{"compound": "Y₂Ir₂In₃", "space_group": "C2/m", "method": "r²SCAN", "reflection dip wavelength λ_dip [nm]": 540, "dip reflectance [%]": 44}
{"compound": "Sr₆AsP₂N", "space_group": "P2₁/c", "method": "r2SCAN+rVV10", "⟨q_Bader⟩(Sr) [e]": 1.37, "⟨q_Bader⟩(As) [e]": -2.03, "⟨q_Bader⟩(P) [e]": -2.08, "⟨q_Bader⟩(N) [e]": -2.05}
{"compound": "InSn₂S₄", "space_group": "Cmmm", "method": "r²SCAN", "44 component of the elastic stiffness tensor in Voigt notation [GPa]": 25.0, "55 component of the elastic stiffness tensor in Voigt notation [GPa]": 36.9, "66 component of the elastic stiffness tensor in Voigt notation [GPa]": 16.3}
{"compound": "CaAg3Al", "space_group": "P63/mmc", "method": "r²SCAN", "real part of the relative permittivity at 633 nm": -14, "imaginary permittivity ε″ at 633 nm": 12}
{"compound": "Ni3TiTe4", "space_group": "P-43m", "method": "r²SCAN", "DOS(E_F) (with SOC) [per eV per atom]": 0.81}
{"compound": "YAg₂Zn", "space_group": "Cmcm", "method": "r²SCAN", "bulk modulus B [GPa]": 77}
{"compound": "Ba2LaCo2TaO8", "space_group": "P2/m", "method": "HSE", "magnitude of the largest Co magnetic moment within atomic spheres [μB]": 2.50}
{"compound": "AuHg3Br", "space_group": "R-3m", "method": "r2SCAN+rVV10", "distance between the nearest gold and mercury atoms [Å]": 2.67, "distance between the nearest mercury and bromine atoms [Å]": 3.33}